manganese disilicide (MnSi2) [No. 123] / LDA / elastic stiffness c13: 122.2 GPa / elastic stiffness c33: 430.7 GPa / elastic stiffness c44: 121.7 GPa / highest spin magnetic moment among all atomic sites: 0.003 Bohr magnetons / VRH Poisson's ratio: 0.252 / longitudinal sound velocity vl (polycrystalline): 8.441 km/s
Zn4SSeTe2 [No. 156] / GGA-PBEsol / elastic stiffness c13: 34.82 GPa / elastic stiffness c33: 111.0 GPa / elastic stiffness c44: 22.18 GPa / VRH Poisson's ratio: 0.304 / longitudinal sound velocity vl (polycrystalline): 4.161 km/s / shear sound speed (polycrystalline): 2.209 km/s
ZrZn2Si [P4/mmm] / HSE / elastic stiffness c13: 63.57 GPa / elastic stiffness c33: 180.8 GPa / elastic stiffness c44: 75.79 GPa / VRH Poisson's ratio: 0.231 / longitudinal sound velocity vl (polycrystalline): 5.742 km/s / shear sound speed (polycrystalline): 3.395 km/s
CsLuO2 [No. 194] / GGA-PBEsol / elastic stiffness c13: 36.08 GPa / elastic stiffness c33: 172.1 GPa / elastic stiffness c44: 25.76 GPa / VRH Poisson's ratio: 0.277 / longitudinal sound velocity vl (polycrystalline): 4.371 km/s / shear sound speed (polycrystalline): 2.427 km/s